First-principles data

Sn_Ge substitutional defect with 1 Ti, 2 Ge and 1 Si nearest neighbors at site 3 in plane 1 of Si0.5Ge0.5/a-Ti0.33(Si,Ge)0.67 interface sample 2
functional: HSE06+SOC
E_seg (bulk → site): -0.4 eV
electron Schottky barrier shift Δφ_Bn: -0.028 eV

H3Si-OSiH3
functional: ωB97M-V (PySCF)
energy required to break the Si-O bond: 5.493 eV